DFT results

amorphous indium gallium zinc oxide with an atomic ratio of In:Ga:Zn = 1:4:1, In atom (bonded to 6 O; 3.35 Å from the defect) at interstitial H (charge -1; as a hydroxyl; nearest metals Ga at 2.2 Å, Ga at 2.7 Å, Ga at 2.7 Å, Ga at 2.8 Å and In at 3.0 Å); HSE06 on r2SCAN geometries (remark: such values missed their lab check, which had only other elements; a learned potential made the glass; metals trap two of the electrons, and in HSE06 such forms are almost never as stable as charge +1; includes a lasting rearrangement of the glass); ¹¹⁵In quadrupolar coupling constant C_Q 142 MHz
reaction Si₂H₆* → SiH₃SiH₂* + H* on Ni-terminated δ-Ni₂Si(100) (axes b < a < c) precovered with 5.7 Cl per nm², surface cell area 1.05 nm²; r2SCAN+rVV10//rev-vdW-DF2 (remark: the same calculation in rev-vdW-DF2 missed its lab check on clean surfaces' barriers; the layer rearranges into a higher form than its reference, and a lower one may exist; an adsorbate has partly split; the barrier may be too high, as the path starts above the reactants' lowest state; the saddle has no imaginary mode on a rigid slab); activation barrier for the back reaction starting from separately adsorbed products 1.08 eV
ordered GeSe₀.₇₅S₀.₂₅ [P1̄, triclinic], Pt at the Ge position (Pt_{Ge}), ordered alloy, 2i site coordinated by 1 S and 2 Se, average bond length 2.53 Å, elemental reservoirs; rev-vdW-DF2 with HSE06 band edges (remark: not checked against measurements); defect formation energy at mid-gap 1.02 eV; ground-state defect charge for E_F − E_V = E_g/2 -2 e
substitutional Nb atom in the top layer of Ru(0001); BEEF-vdW on rescaled rev-vdW-DF2 geometries (remark: the same calculation in rev-vdW-DF2 missed its lab check on pure metals); substitution energy E_sub (Nb on the Ru site, elemental solid reference states) -0.85 eV; ΔE_seg (this site minus the equivalent site at 4.2 Å depth) -0.32 eV
Si–N bond cleavage in the silicon nitride cluster model Si(NHSiH₃)F₂-NHSiH₃ by two HF molecules in aqueous solution, 3 additional explicit water molecules, 1 M preassociated etchant, alternative associative pathway, not the lowest path found; ωB97M-V/SMD//B3LYP-D4 (remark: this method missed its lab check; rough, as a constrained structure stands in for a saddle; ωB97M-V's Si-N barriers are far below those from measured etch rates); ΔG‡ at 25 °C (maximum rise in G from the reactants or any prior minimum) 48.0 kJ mol⁻¹
amorphous Ga-Zn oxide (Ga:Zn = 1:5), Zn atom (bonded to 4 O; 3.53 Å from the defect) at interstitial H (charge +1; as a hydroxyl; nearest metals Zn at 2.4 Å, Zn at 2.4 Å, Zn at 2.5 Å, Zn at 2.5 Å and Zn at 2.7 Å); DFT-r2SCAN (remark: such values missed their lab check; a learned potential made the glass); nuclear quadrupole coupling constant C_Q of ⁶⁷Zn 32.0 MHz; EFG tensor asymmetry 0.23
MoBr₄ on Mo(110) with 10.7 preadsorbed O atoms per nm², surface cell area 1.12 nm²; rev-vdW-DF2 (remark: a bond is so stretched that an adsorbate may be little more than its pieces; the layer rearranges into a higher form than its reference, and a lower one may exist; it may split as it lands; the layer has a lower arrangement that the search missed); nearest-neighbor distance from adsorbate Mo to surface Mo 2.67 Å; shortest Br–Mo bond length between adsorbate and surface 2.62 Å; longest Mo-Br bond length in the adsorbate 2.91 Å
amorphous In-Ga-Zn oxide (In:Ga:Zn = 2:3:1), O atom (bonded to 2 In and 1 Ga at 1.84 to 2.17 Å), defect-free, quenched sample 8; LAK on r2SCAN geometries (remark: such values missed their lab check; a learned potential made the glass); ¹⁷O quadrupolar coupling constant C_Q 6.04 MHz
monoclinic HfO₂, Sn at the Hf position adjacent to W at the Hf position (Sn_{Hf}–W_{Hf}), charge -2, spin 1, about C1 symmetry, nucleus: Sn with 4 O at 2.16 to 2.47 Å, part of the defect, 3.25 Å from the atom with the most spin; DFT-HSE06 (remark: the isotropic part lacks core polarization); isotropic ¹¹⁹Sn hyperfine coupling constant A_iso 16.8 MHz; anisotropic part (A∥ − a)/2 of the ¹¹⁹Sn hyperfine interaction -3.98 MHz
GaN, Al at the Ga position adjacent to a Ga vacancy (Al_{Ga}–V_{Ga}), charge -3, C1 symmetry, local vibrational mode: the 3rd highest of 5 found about its light atoms, in a phonon gap; PBEsol at r2SCAN's lattice (remark: its lab check passed, but had no case like this); vibrational frequency in the harmonic approximation 449 cm⁻¹
zircon-type ZrSiO₄, Sb at the Si position (Sb_{Si}), growth conditions chosen to minimise the dopant's formation energy, chemical potentials of -2.29 eV (Sb) and -7.11 eV (Si) referenced to the elements; r2SCAN with HSE06 band edges (remark: not converged with the cell's size; not checked against measurements); defect formation energy of the +1 charge state for E_F at the valence band edge -0.59 eV; defect formation energy of the 0 charge state for E_F at the valence band edge 3.10 eV; defect formation energy of the -1 charge state for E_F at the valence band edge 6.88 eV; defect formation energy at mid-gap 2.63 eV
near-interface Si dangling bond (three N neighbours) with an extra S, SiO₂ on Si₃N₄, 6.8 Å into the a-Si₃N₄ from interface 1; HISS (remark: one site in one model; a metastable level in HSE06; a lower structure may be missing; the passivant also bonds to other atoms; the same calculation in HSE06 missed its lab check); E(-1/-2) − E_V, with E_V of amorphous Si₃N₄ 4.15 eV; E(-2/-3) − E_V, with E_V of amorphous Si₃N₄ 3.14 eV
O migration at Ir(100) (toward the bulk), O areal density 1.7 nm⁻², initial state: most stable surface site, final state: most stable subsurface site no deeper than 2.15 Å; RPBE + harmonic transition-state theory on rescaled rev-vdW-DF2 geometries and vibrations (remark: the same calculation in rev-vdW-DF2 missed its lab check; the real surface reconstructs, unlike this one); log₁₀[k(200 °C)/s⁻¹] -23.9; log₁₀[k(300 °C)/s⁻¹] -17.5; log₁₀[k(400 °C)/s⁻¹] -13.1
a free-standing (100) film of 6 cation layers cut from non-polar orthorhombic (Pbcn) Hf0.5Zr0.5O2, indexed on a 4.9 × 5.7 × 5.2 Å cell, Hf and Zr in alternate planes, with 1 × (O replaced by 2 F) on each face per 30 Å² cell; r2SCAN+rVV10 (remark: not checked against measurements); effective coordination number (ECN) in cation layer 1 from the surface, top and bottom averaged 5.2; effective coordination number (ECN) in cation layer 2 from the surface, top and bottom averaged 5.9; effective coordination number (ECN) in cation layer 3 from the surface, top and bottom averaged 5.8
the aqueous oxidation of the Si-Si bond of Si(NH2)3-SiH3 (a cluster model of silicon-rich nitride) by H2O2, 3 further explicit waters, etchant at 1 mol/L, multistep oxidation; LC-ωPBE-D3(BJ)/SMD//B3LYP-D4 (remark: this method missed its lab check; the change with temperature is unreliable); log10 of the pseudo-first-order Eyring rate constant per bond in s⁻¹ at 80 °C and 1 mol/L etchant 3.1
Ga₂O₃ in the amorphous state, O atom (bonded to 4 Ga; 2.61 Å from the defect) at an O vacancy holding one H (charge -1; as H on metal; the missing O was bonded to 3 Ga; nearest metals Ga at 1.4 Å, Ga at 1.5 Å, Ga at 2.6 Å, Ga at 2.8 Å and Ga at 3.4 Å); LAK on r2SCAN geometries (remark: such values missed their lab check; a learned potential made the glass; the structure isn't a minimum in HSE06; metals trap two of the electrons); ¹⁷O quadrupolar coupling constant C_Q 2.80 MHz
reaction Si₂H₆* + F* → SiH₃SiH₂* + HF* on Si-terminated tetragonal MoSi₂(112) precovered with 14.5 F per nm², surface cell area 1.24 nm²; r2SCAN+rVV10//rev-vdW-DF2 (remark: the same calculation in rev-vdW-DF2 missed its lab check on clean surfaces' barriers; the layer has a lower arrangement that the search missed; the barrier may be too high, as the path starts above the reactants' lowest state; the surface itself rearranges; the layer rearranges into a higher form than its reference, and a lower one may exist; may include a further rebuilding of the surface); transition-state energy relative to that on the clean surface, both referenced to the gas phase 1.33 eV
bare C54-TiSi2(001), N atom (bonded to C and W) of intact adsorbed W(NtBu)2(NMe2)2, coverage 0.64 per nm²; RPBE ΔSCF on r2SCAN+rVV10 geometries (remark: its lab check passed, but had no case like this; the thin slab distorts; the surface is metastable, as it has a lower form; partly dissociated, with a bond stretched by over 18%; a bond of the surface opens); binding energy of the N 1s photoemission line (zero at the Fermi level, calibrated using one measured line) 396.61 eV
sublimation 1/2 Cd2(C12H28NP2Se2)2(Me)2(s) → CdC13H31NP2Se2(g) (C12H28NP2Se2 has SMILES CC(C)P(=[Se])(N=P([Se-])(C(C)C)C(C)C)C(C)C), molecular crystal, space group P1̄, Z = 1 in the primitive cell; rev-vdW-DF2 (remark: this method missed its lab check on differences between like compounds); ZPE correction to the sublimation energy -3.0 kJ mol⁻¹
a-InZnO (In:Zn = 5:1), In atom (bonded to 5 O; 3.28 Å from the defect) at interstitial H (charge +1; as a hydroxyl; nearest metals In at 2.6 Å, In at 2.8 Å, In at 2.9 Å, In at 2.9 Å and In at 3.1 Å); LAK on r2SCAN geometries (remark: such values missed their lab check, which had only other elements; a learned potential made the glass); ¹¹⁵In quadrupolar coupling constant C_Q 317 MHz
a-GaZnO (Ga:Zn = 5:1), Ga atom (with a share of the trapped electrons; neighbours O at 1.90, 1.91 and 1.97 Å; nearest metal Zn at 2.46 Å; 2.39 Å from the defect) at interstitial H (charge -1; as a hydroxyl; nearest metals Ga at 2.4 Å, Ga at 2.5 Å, Zn at 2.8 Å, Ga at 2.9 Å and Ga at 3.0 Å); HSE06 ΔSCF on r2SCAN geometries (remark: not checked against measurements; a learned potential made the glass; metals trap two of the electrons; includes a lasting rearrangement of the glass; without the cell's charged background, about 0.2 eV higher per unit of positive charge); XPS chemical shift ΔE_b of the Ga 2p level relative to its mean in the defect-free film -0.82 eV
Al₀.₇₅Sc₀.₂₅N with dual cation substitution by Ca (8.33%) and Ti (8.33%) in the layered-hexagonal (h-BN-type) phase, layers held planar, cell and ions relaxed to zero stress, single Al₂₈Sc₁₂Ti₄Ca₄N₄₈ SQS cell; r2SCAN+rVV10; average Bader charge per Al atom 2.50 e; average Bader charge per Ti atom 2.06 e; average Bader charge per Sc atom 1.88 e; average Bader charge per Ca atom 1.39 e; average Bader charge per N atom -2.22 e
Pb occupying Au lattice sites at the Σ7 (321)[1̄11] symmetric tilt grain boundary in fcc Au, GB area per Pb atom 0.32 nm², pulled perpendicular to the GB at 0 K with Poisson contraction suppressed, GBs spaced 12 Å apart in a 44-site bicrystal of minimum transverse size 5.1 Å; RPBE (remark: not checked against measurements; the boundary with Pb rearranged before its highest stress); relative difference in ideal tensile strength (segregated minus clean boundary) -29.1 %
cubic Y₂O₃, Ge at the Y position adjacent to the H interstitial (Ge_{Y}–Hᵢ), charge +1, spin 1/2, on the Y site with 6 O at a mean 2.28 Å, about C1 symmetry, nucleus: Y with 6 O at 2.22 to 2.33 Å, 3.71 Å from the atom with the most spin; PBEsol on HSE06 geometries (remark: this charge is never the stable one; the isotropic part lacks core polarization); isotropic HFCC of ⁸⁹Y -9.03 MHz; A_dip(⁸⁹Y) (A∥ = A_iso + 2A_dip) -0.81 MHz
Mg on Ga's site with added H near the interface of amorphous SiO2 on amorphous InGaZnO4, 2.7 Å into the amorphous InGaZnO4 from interface 1; HISS (remark: one site in one model; shallow levels aren't counted); thermodynamically stable charge state with E_F at the valence band maximum of amorphous InGaZnO₄ 2 e; stable charge q with the Fermi energy at the amorphous InGaZnO₄ conduction-band edge 0.00 e
a-InZnO (In:Zn = 2:1), O atom (bonded to 2 In and 2 Zn; 3.03 Å from the defect) at interstitial H (charge -1; as a hydroxyl; nearest metals Zn at 2.4 Å, Zn at 2.7 Å, Zn at 2.7 Å, In at 2.8 Å and In at 2.9 Å); DFT-r2SCAN (remark: not checked against measurements; a learned potential made the glass; it may ionize in a larger cell; metals trap two of the electrons, and in HSE06 such forms are almost never as stable as charge +1; includes a lasting rearrangement of the glass; without the cell's charged background, about 0.2 eV higher per unit of positive charge; with the core hole its sign may differ); initial-state O 1s core-level shift (CLS) from the mean O binding energy in the defect-free film -0.07 eV; change in the atom's initial-state O 1s binding energy on introducing the defect -0.18 eV
otherwise clean (110)-oriented AlSb surface, reaction H2(g) + CH3* → H* + CH4(g) (exchange with a surface group; the molecule's H atom bonds to the surface group's C atom, and the rest of the molecule stays on the surface) at a surface Al atom, H on an adjacent Sb, 1.61 nm² surface cell; transition-state theory on RPBE//r2SCAN+rVV10 (remark: not checked against measurements); decadic logarithm of the rate per available site in 1/s, from the gas phase over the barrier, at 1 Torr and 400 °C -7.5; decadic logarithm of the rate per available site in 1/s, from the gas phase over the barrier, at 1 Torr and 550 °C -5.5; decadic logarithm of the rate per available site in 1/s, from the gas phase over the barrier, at 1 Torr and 700 °C -4.2
wet-etch reaction in which HF in water breaks the Si-Si bond of silicon modeled as a SiF₃-Si(OH)₃ cluster, explicit solvation by 3 further H2O, 1 mol dm⁻³ etchant, by an associative mechanism; ωB97M-V/SMD//B3LYP-D4 (remark: this method missed its lab check; the change with temperature is unreliable); activation free energy at 80 °C (largest rise from the reactants or any earlier minimum, on or off the pathway) 88.0 kJ mol⁻¹; log10 of the pseudo-first-order Eyring rate constant per bond in s⁻¹ at 80 °C and 1 mol/L etchant -0.1
substitutional tin (Sn_In) with additional fluorine near the a-HfO₂/a-In₂O₃ heterointerface, 0.3 Å into the a-In₂O₃ from interface 1; DFT-HSE06 (remark: one site in one model; a metastable level; the glass itself may hold the carrier; includes a wider rearrangement of the stack; involves a charge at which the stack's own anions bond to each other; this method missed its lab check); E(+2/+1) − E_V, with E_V of amorphous In₂O₃ 1.50 eV
AlN, Zr at the Al position adjacent to a N vacancy (Zr_{Al}–V_{N}), charge -1, spin 1/2, about Cs symmetry, nucleus: Zr with 4 N at 2.12 to 2.86 Å, part of the defect and with the most spin; r2SCAN on HSE06 geometries; Voronoi spin population of the atom 0.352 electrons
NiAl(110) surface without adsorbates, recoil ejection of Ni from the surface, 0 K, 0.92 nm² cell, one trajectory: Ni kicked outward along the normal with 6.227 eV, 4 Ni-Ni and 6 Ni-Al bonds to the surface, 0.17 Å below the topmost atom; r2SCAN molecular dynamics; Ni rise (t = 129.4 fs) 3.52 Å; Ni rise (t = 180.05 fs) 4.03 Å
t-phase (P42/nmc) HfO₂ with Al and Sc dopants on 3.12% and 3.12% of the cation sites and compensating vacancies on 1.56% of the O sublattice, cell and ions relaxed to zero stress, single Hf₃₀AlScO₆₃ SQS cell; DFT-r2SCAN (remark: not checked against measurements; the tetragonal cell is distorted, and is tetragonal only on average); direction-averaged optical permittivity 4.62